Simulation summary

crystal	space group	case	method	substitution energy E_sub [eV]
bismuth indium selenide (BiIn3Se6)	No. 11	Pb dopant on an In site (site 2 of 3), 1 in 12	r2SCAN	0.99